DFT results

| compound | space group | functional | remark | Pugh ratio (K/G) | longitudinal sound velocity [km s⁻¹] | sound velocity vT (shear mode) [km s⁻¹] | Debye velocity [km s⁻¹] | θ_Debye [K] | amorphous limit of the lattice thermal conductivity [W/mK] |
|---|---|---|---|---|---|---|---|---|---|
| C3NO2Ti6 | C2/m, monoclinic | r2SCAN | metallic, and in good metals electrons carry most of the heat | 1.47 | 9.67 | 5.77 | 6.38 | 884 | 2.6 |